Calculated properties

According to PBE+D3(BJ), CsRbMg2Cl6 (space group P-6m2) has a harmonic average of the effective mass of holes over crystal directions of 1.804 m0, a Hill-averaged shear modulus GH of 6.94 GPa, a Young's modulus (Voigt–Reuss–Hill average) of 18.37 GPa and a CsMgCl3–RbMgCl3 mixing energy (P63/mmc endmembers as reference) of 2.304 meV per atom.
At the PBE level, the (0001) surface plane of β-Si3N4 (4.4 Å thick film) shows a calculated Eg of 1.3 eV. Measurements on bulk Si3N4 (amorphous) find a band gap of 5.0 eV (approximate value).
According to PBE+D3(BJ), a sheet of MoSeTe (space group Cm) (2 layers) (remark: doubtful) has a conduction band minimum below the vacuum level of 3.8 eV.
At the r2SCAN level, a neutral Zn-site vacancy (V_Zn) in Hg3ZnSe2Te2 (space group P1) (vs. pure elements, 32 atoms/cell) shows a formation enthalpy of 2.2 eV.
According to PBEsol, ordered Zr0.5Hf0.5N (space group P4/mmm) has a formation energy of -1.9 eV atom⁻¹.
According to LDA, a 2D slab of In4TeSeS2 (space group Cm) (N = 3 layers) (remark: doubtful) has a conduction band minimum below the vacuum level of 4.6 eV.
According to PBEsol, the (11-20) surface plane of MnZnO2 (space group P-6m2) (3.6 Å thick film) (remark: not the ground state) has a mean nearest-neighbour (NN) spacing of 1.957 Å, a film thickness (nucleus to nucleus) of 2.002 Å and a smallest interatomic separation of 1.932 Å.
At the PBE+D3(BJ) level, a 2D slab of HfSSe (space group P3m1) (N = 3 layers) shows a conduction band minimum below the vacuum level of 5.1 eV.